Computed values

hexagonal Y₂Pt₃Cu (P6₃/mmc, #194)
functional: SevenNet-l3i5 (machine-learned potential)
remark: without LO-TO splitting
highest-frequency Γ mode without LO–TO splitting: 224 1/cm

A15 Mo₃Sn, lutetium-for-tin substitution, 1 out of 8
functional: MACE-MPA-0 (machine-learned potential)
energy of substitution: 1.12 eV